Calculations on a Si dangling bond (backed by three Si, a model of the Pb1 centre) near the interface of SiO2/Si(001) interface (model 4) (depth in Si = 0.8 Å, relative to interface 2) with HSE06 (remark: one site in one model) yield a total spin magnetisation in charge state 0 of 1 μB, a shortest bond distance from the Si atom, to a neighboring Si, charge state 0 of 2.373 Å, an intrinsic atomic orbital (IAO) partial charge of Si in charge state 0 of -0.09 e and a peak single-atom spin from Hirshfeld population analysis, on Si, in the 0 charge state of 0.60 μB.
Calculations on interstitial O near the interface of amorphous Al2O3 on amorphous InGaZnO4 (0.8 Å into the amorphous InGaZnO4 from interface 1, bonded to 1 O at charge +2, bonded to 1 Al + 1 Ga + 1 Zn at charge -2) with HSE06 (remark: one site in one model; the defect moves or rebonds away from this site) yield a total spin magnetisation in charge state -2 of 0.00 μB, a d(O–Al), shortest bond of the O atom, q = -2 of 1.789 Å and an intrinsic atomic orbital (IAO) partial charge of O in charge state -2 of -0.96 e.
With HSE06, we obtain for a Si dangling bond bonded to two C atoms and one N atom near the interface between nitrided SiO2 and 4H-SiC(11-20) (depth 0.7 Å in 4H-SiC, interface 2) (remark: one site in one model) a total spin magnetisation in charge state -1 of 0.00 μB, a d(Si–N), shortest bond of the Si atom, q = -1 of 1.888 Å and an intrinsic atomic orbital (IAO) partial charge of Si in charge state -1 of 0.38 e.
With HSE06, we obtain for a dangling bond on an N atom bonded to two Ga and one Al, near Si3N4/polar-Al0.25Ga0.75N interfaces (d = 1.1 Å into Al0.25Ga0.75N, interface 2: N-polar Al0.25Ga0.75N(000-1)/Si3N4) (remark: one site in one model) a total spin magnetisation in charge state 0 of 1 μB, a d(N–Al), shortest bond of the N atom, q = 0 of 1.895 Å, an intrinsic atomic orbital (IAO) partial charge of N in charge state 0 of -0.64 e and a peak single-atom spin from Hirshfeld population analysis, on N, in the 0 charge state of 0.74 μB.
With HSE06, we obtain for interstitial H near the interface of SiO2 on Si0.75Ge0.25(110) strained to Si (8.5 Å into the Si0.75Ge0.25 from interface 2, bonded to 2 Si at charge +1, bonded to 1 Si at charge -1) (remark: one site in one model) a total spin magnetisation in charge state -1 of 0.00 μB, a d(H–Si), shortest bond of the H atom, q = -1 of 1.649 Å and an intrinsic atomic orbital (IAO) partial charge of H in charge state -1 of -0.23 e.
With HSE06, we obtain for a Si dangling bond (backed by three Si, a centre of the Pb family) with P in place of the Si near the interface of Si4O5N2 on Si(001) (depth in Si = 0.9 Å, relative to interface 1) (remark: one site in one model) a total spin magnetisation in charge state 0 of 0.00 μB, a d(P–Si), shortest bond of the P atom, q = 0 of 2.242 Å and an intrinsic atomic orbital (IAO) partial charge of P in charge state 0 of -0.38 e.
Calculations on single F adatom on a freestanding 1T-HfS2 monolayer with HSE06 (remark: a carrier spreads over the cell; such sites, shapes and spins missed their lab check) yield a net spin polarization N_↑ − N_↓ in the 0 charge state of 1 μB, a minimum F–Hf distance for defect charge 0 of 1.91 Å, a z(F) − z(outer atomic plane), charge state q = 0 of 1.26 Å and a net atomic charge of F from Bader analysis, charge state 0 of -0.70 e.
With HSE06, we obtain for V_O + 2 F near the a-Al2O3/a-InGaZn4O7 interface (5.2 Å from interface 1 on the amorphous Al2O3 side) (remark: one site in one model) a total spin magnetisation in charge state 0 of 0.00 μB.
With HSE06, we obtain for (C_O + F) near the a-SiO2/a-InGaZnO4 interface (model 2) (4.0 Å from interface 1 on the amorphous InGaZnO4 side) (remark: one site in one model) a total spin magnetisation in charge state +1 of 0.00 μB.
Calculations on an O vacancy near the interface of a-Al2O3 on In2O3(001) in the bixbyite (Ia-3) structure (0.1 Å deep in the a-Al2O3 layer measured from interface 1, bonded to 2 Al and 2 In) with HSE06 (remark: one site in one model) yield a total spin magnetisation in charge state +1 of 1 μB, a shortest distance between neighbouring atoms across the vacancy, Al-In, charge state +1 of 3.40 Å and a peak single-atom spin from Hirshfeld population analysis, on In, in the +1 charge state of 0.29 μB.
With HSE06, we obtain for a vacancy of W in free-standing monolayer WS2 (2H) under 2% biaxial compression (remark: the spin is unsure; may be a broken-symmetry spin state; such sites, shapes and spins missed their lab check) a net spin polarization N_↑ − N_↓ in the -2 charge state of 0.0 μB.
Calculations on substitutional Al at a Si dangling-bond site back-bonded to three N atoms near the SiO2/Si3N4 interface (2.0 Å from interface 1 on the amorphous Si3N4 side) with HSE06 (remark: one site in one model) yield a total spin magnetisation in charge state 0 of 0.00 μB, a d(Al–N), shortest bond of the Al atom, q = 0 of 1.755 Å and an intrinsic atomic orbital (IAO) partial charge of Al in charge state 0 of 1.26 e.
With HSE06, we obtain for the in-layer Mo interstitial in free-standing 2H Janus MoSSe monolayer (remark: the same atoms are lower as another defect; such sites, shapes and spins missed their lab check) a net spin polarization N_↑ − N_↓ in the +2 charge state of 0.0 μB, a net spin polarization N_↑ − N_↓ in the +1 charge state of 1 μB, a net spin polarization N_↑ − N_↓ in the 0 charge state of 0.0 μB, a net spin polarization N_↑ − N_↓ in the -1 charge state of 1 μB and a net spin polarization N_↑ − N_↓ in the -2 charge state of 0.0 μB.
With RPBE-D3(0) on r2SCAN+rVV10 geometries, we obtain for one O2 molecule on free-standing monolayer 1H-MoS2 with one S vacancy in the upper face (in its physisorption well on the upper side) (remark: the molecule can also react with the sheet) a net spin magnetic moment μs of 2 μB.
Calculations on Si on Ga's site near the interface of Si3N4 on the polar faces of GaN (5.9 Å inside GaN from its Ga-polar (0001) interface with Si3N4 (interface 1), bonded to 4 N) with HSE06 (remark: one site in one model) yield a total spin magnetisation in charge state +1 of 0.00 μB, a d(Si–N), shortest bond of the Si atom, q = +1 of 1.779 Å and an intrinsic atomic orbital (IAO) partial charge of Si in charge state +1 of 1.44 e.
Calculations on (Hf_MoV_Se) pair in suspended monolayer 2H-MoSe2 with HSE06 (remark: the spin is unsure; such sites, shapes and spins missed their lab check) yield a net spin polarization N_↑ − N_↓ in the 0 charge state of 2 μB.
With HSE06, we obtain for I_Se in free-standing monolayer 2H-WSe2 (remark: such sites, shapes and spins missed their lab check) a net spin polarization N_↑ − N_↓ in the +1 charge state of 0.0 μB, a minimum I–W distance for defect charge +1 of 2.73 Å, a net atomic charge of I from Bader analysis, charge state +1 of -0.21 e, a net spin polarization N_↑ − N_↓ in the 0 charge state of 1 μB, a minimum I–W distance for defect charge 0 of 2.79 Å and a net atomic charge of I from Bader analysis, charge state 0 of -0.29 e.
With HSE06, we obtain for three-coordinated Si defect (2 × Si, 1 × O neighbors) near the interface of Si(001) with Al2O3 (0.6 Å deep in Si, interface 1, top Al2O3/Si(001) interface) (remark: one site in one model) a total spin magnetisation in charge state +1 of 0.00 μB, a d(Si–O), shortest bond of the Si atom, q = +1 of 1.695 Å and an intrinsic atomic orbital (IAO) partial charge of Si in charge state +1 of 0.97 e.
Calculations on O-vacancy defect near the interface of an amorphous HfO2 film on amorphous Al2O3 (at a depth of 3.0 Å in amorphous HfO2 from interface 2, 2-fold coordinated by Hf) with HSE06 (remark: one site in one model) yield a total spin magnetisation in charge state 0 of 0.00 μB and a minimum hafnium–hafnium separation across the vacancy in the 0 charge state of 3.43 Å.
Calculations on an interfacial Ge dangling bond (O₂Ge back-bonds) at the Ge(001)/GeO2 interface, structural model 2 (1.2 Å from interface 1 on the amorphous GeO2 side) with HSE06 (remark: one site in one model) yield a total spin magnetisation in charge state -1 of 0.00 μB, a d(Ge–O), shortest bond of the Ge atom, q = -1 of 1.83 Å and an intrinsic atomic orbital (IAO) partial charge of Ge in charge state -1 of 0.65 e.
Calculations on near-interface In_Hf in an a-HfO2/a-InGaZn4O7 stack (at a depth of 1.1 Å in amorphous HfO2 from interface 1, 7-fold coordinated by O) with HSE06 (remark: one site in one model) yield a total spin magnetisation in charge state 0 of 1 μB, a d(In–O), shortest bond of the In atom, q = 0 of 2.032 Å, an intrinsic atomic orbital (IAO) partial charge of In in charge state 0 of 1.16 e and a peak single-atom spin from Hirshfeld population analysis, on O, in the 0 charge state of 0.81 μB.
With HSE06, we obtain for Mg_In + H near the interface of amorphous HfO2 on amorphous In2O3 (3.0 Å from interface 1 on the amorphous In2O3 side) (remark: one site in one model) a total spin magnetisation in charge state +1 of 1 μB and a peak single-atom spin from Hirshfeld population analysis, on O, in the +1 charge state of 0.82 μB.
With HSE06, we obtain for an N vacancy near the interface of pseudomorphic Al0.25Ga0.75N on GaN(0001) (GaN side of interface 2, the N-face (000-1) of GaN facing Al0.25Ga0.75N, 0.9 Å in, 1 Al and 3 Ga neighbours) (remark: one site in one model) a total spin magnetisation in charge state +2 of 1 μB, a minimum gallium–gallium separation across the vacancy in the +2 charge state of 3.50 Å and a peak single-atom spin from Hirshfeld population analysis, on Ga, in the +2 charge state of 0.16 μB.
With HSE06, we obtain for a vacant Si site near the interface between a pseudomorphic Si0.75Ge0.25 layer and its Si(001) substrate (Si0.75Ge0.25 side of interface 1, d = 0.7 Å, NN = 1 Ge + 3 Si) (remark: one site in one model) a total spin magnetisation in charge state +1 of 1 μB, a minimum silicon–silicon separation across the vacancy in the +1 charge state of 3.01 Å and a peak single-atom spin from Hirshfeld population analysis, on Si, in the +1 charge state of 0.42 μB.
With HSE06, we obtain for an N vacancy near the interface of SiO2 on the polar faces of GaN (1.3 Å into the GaN from interface 1, the Ga face, (0001), of GaN against SiO2, at a site bonded to 4 Ga) (remark: one site in one model; the defect moves or rebonds away from this site) a total spin magnetisation in charge state 0 of 1 μB, a minimum gallium–gallium separation across the vacancy in the 0 charge state of 3.27 Å and a peak single-atom spin from Hirshfeld population analysis, on Ga, in the 0 charge state of 0.51 μB.
With HSE06, we obtain for extra H atom at an interstitial site near the amorphous Al2O3/amorphous In3GaZn2O8 interface (amorphous Al2O3 layer, 5.8 Å away from interface 1, bonded to 1 oxygen when the charge is +1 and to 2 aluminum when it is -1) (remark: one site in one model; its depth differs with its charge) a total spin magnetisation in charge state -1 of 0.00 μB, a d(H–Al), shortest bond of the H atom, q = -1 of 1.649 Å and an intrinsic atomic orbital (IAO) partial charge of H in charge state -1 of -0.31 e.
With HSE06, we obtain for near-interface Ti_Hf in an a-HfO2/a-SiO2 stack (at a depth of 0.4 Å in amorphous HfO2 from interface 2, 7-fold coordinated by O) (remark: one site in one model) a total spin magnetisation in charge state -3 of 1 μB, a d(Ti–O), shortest bond of the Ti atom, q = -3 of 2.024 Å, an intrinsic atomic orbital (IAO) partial charge of Ti in charge state -3 of 1.29 e and a peak single-atom spin from Hirshfeld population analysis, on Ti, in the -3 charge state of 0.89 μB.
With HSE06, we obtain for O_i near the interfaces of the HfO2/SiO2/Si(001) stack (3.5 Å into the Si from interface 1, the upper (001) face of Si against SiO2, bonded to 2 Si at charge 0) (remark: one site in one model) a total spin magnetisation in charge state 0 of 0.00 μB, a d(O–Si), shortest bond of the O atom, q = 0 of 1.618 Å and an intrinsic atomic orbital (IAO) partial charge of O in charge state 0 of -0.92 e.
Calculations on a Si vacancy near the interface of pseudomorphic Si0.5Ge0.5 on Si(001) (3.4 Å into the Si from interface 1, at a site bonded to 4 Si) with HSE06 (remark: one site in one model) yield a total spin magnetisation in charge state +2 of 0.00 μB and a minimum silicon–silicon separation across the vacancy in the +2 charge state of 3.81 Å.
With HSE06-D3(BJ) on r2SCAN+rVV10 geometries, we obtain for one molecule of NO on a pristine free-standing double layer of hexagonal SiO2 (in its physisorption well on the way out) a net spin magnetic moment μs of 1 μB and a calculated band gap at Γ for a periodic sheet of 84 atoms of 2.84 eV.
Calculations on O-vacancy defect near the interface of an amorphous HfO2 film on amorphous InGaZnO4 (5.2 Å deep in the a-InGaZnO4 layer measured from interface 2, bonded to 1 Ga and 2 In) with HSE06 (remark: one site in one model) yield a total spin magnetisation in charge state 0 of 0.00 μB and a shortest distance between neighbouring atoms across the vacancy, Ga-In, charge state 0 of 2.70 Å.
Calculations on a single Ag atom adsorbed on a suspended h-BN monolayer with HSE06 (remark: such sites, shapes and spins missed their lab check) yield a net spin polarization N_↑ − N_↓ in the -1 charge state of 0.0 μB, a minimum Ag–B distance for defect charge -1 of 3.63 Å and a net atomic charge of Ag from Bader analysis, charge state -1 of -0.81 e.